Compound, Space group, Functional, Result
Mo3Se4Te4W, P3m1, r²SCAN+rVV10, hole effective mass in the ab plane 0.60 mₑ
AlGaIn2S4, I-4, r²SCAN+rVV10, hole effective mass in the ab plane 0.67 mₑ; hole effective mass along c 0.41 mₑ
KFeBP2O8(OH), P21/c, r²SCAN+U, m*h (17° off [101]) 5.0 mₑ; hole effective mass along the b axis 15 mₑ; m*h (19° off [10−1]) 23 mₑ
HSY, P-6m2, r²SCAN, hole effective mass in the ab plane 0.20 mₑ; hole effective mass along c 1.1 mₑ